DFT results

Task: estimate the PBEsol+SOC result for the (001) facet of tetragonal NiAu (P4/nmm) (6.9 Å thick film).
Answer: E_surf 1.18 J/m²

Task: estimate the PET-OMat-S (machine-learned potential) result for the (100) facet of orthorhombic Pd3AuIn (Cmcm) (6.9 Å thick film).
Answer: E_surf 1.06 J/m²

Q: What does WC give for the (110) facet of cubic CrCo2Ge (Fm-3m) (4.0 Å thick film) (remark: doubtful: it includes the strain energy of another functional's geometry)?
A: The E_surf is 2.25 J/m².

Q: What does PBEsol give for the (11-20) surface of HgZn3STe3 (P3m1) (4.2 Å film)?
A: The E_surf is 0.15 J/m².

Task: estimate the r2SCAN result for the (010) facet of orthorhombic TiCoP (Pnma) (5.3 Å thick film).
Answer: E_surf 2.78 J/m²

Task: estimate the HISS result for the (11-20) facet of rhombohedral CaZnAsH (R-3m) (10.2 Å thick film) (remark: doubtful: it includes the strain energy of another functional's geometry).
Answer: E_surf 0.72 J/m²

Task: estimate the PBEsol result for the (110) facet of tetragonal ZrAu2 (I4/mmm) (7.5 Å thick film).
Answer: E_surf 1.33 J/m²

Q: What does r2SCAN+rVV10 give for the (010) surface of TiNiCu2 (P21/m) (7.5 Å film)?
A: The E_surf is 2.30 J/m².

Task: estimate the PET-OMat-S (machine-learned potential) result for the (010) surface of TaV2N (C2/m) (8.7 Å film).
Answer: E_surf 2.15 J/m²

Q: What does MACE-MPA-0 (machine-learned potential) give for the (110) surface of CaNbO4 (P-1) (3.7 Å film)?
A: The E_surf is 0.53 J/m².

Q: What does vdW-DF-cx give for the (010) surface of Sc2Te3 (Immm) (14.4 Å film) (remark: doubtful: it includes the strain energy of another functional's geometry)?
A: The E_surf is 0.47 J/m².

Task: estimate the HSE06 result for the (11-20) facet of rhombohedral Fe2PtNi (R-3m) (6.5 Å thick film) (remark: doubtful: it includes the strain energy of another functional's geometry).
Answer: E_surf 1.65 J/m²

Task: estimate the SevenNet-0 (machine-learned potential) result for the (001) facet of monoclinic BiGaO3 (P21/c) (3.8 Å thick film).
Answer: E_surf 0.33 J/m²

Q: What does HSE06 give for the (100) facet of monoclinic Pt6Ni5Al (C2/m) (6.5 Å thick film) (remark: doubtful: it includes the strain energy of another functional's geometry)?
A: The E_surf is 1.48 J/m².

Q: What does PET-MAD-S 1.6 (machine-learned potential) give for the (100) facet of monoclinic InPS2Se2 (C2) (11.8 Å thick film)?
A: The E_surf is 0.32 J/m².

Task: estimate the HSE12s result for the (101) surface of CoCuSn4 (P4/mmm) (3.6 Å film) (remark: doubtful: it includes the strain energy of another functional's geometry).
Answer: E_surf 0.17 J/m²

Task: estimate the HSE06 result for the (110) surface of Sc8RuCu2 (C2/m) (4.5 Å film) (remark: doubtful: it includes the strain energy of another functional's geometry).
Answer: E_surf 1.43 J/m²

Q: What does LDA give for the (10-10) surface of RhZn2Al6 (P-62m) (12.3 Å film) (remark: doubtful: it includes the strain energy of another functional's geometry)?
A: The E_surf is 1.26 J/m².

Q: What does HSE06 give for the (100) facet of tetragonal CsNa2TaS4 (I-42m) (7.2 Å thick film)?
A: The E_surf is 0.18 J/m².

Task: estimate the LDA result for the (001) facet of tetragonal ZrNi4P2 (P42/mnm) (7.1 Å thick film) (remark: doubtful: it includes the strain energy of another functional's geometry).
Answer: E_surf 2.46 J/m²

Task: estimate the optB88-vdW result for the (001) facet of monoclinic La2CrO6 (C2/c) (4.0 Å thick film) (remark: doubtful: it includes the strain energy of another functional's geometry).
Answer: E_surf 0.96 J/m²

Task: estimate the PBEsol result for the (0001) facet of rhombohedral Y2Pd6B (R-3m) (18.5 Å thick film).
Answer: E_surf 1.43 J/m²

Task: estimate the SOGGA result for the (11-20) surface of Hf2CSb (R-3m) (6.8 Å film) (remark: doubtful: it includes the strain energy of another functional's geometry).
Answer: E_surf 2.07 J/m²

Q: What does PBEsol give for the (100) facet of tetragonal CoAlGe (P4/nmm) (7.8 Å thick film)?
A: The E_surf is 1.58 J/m².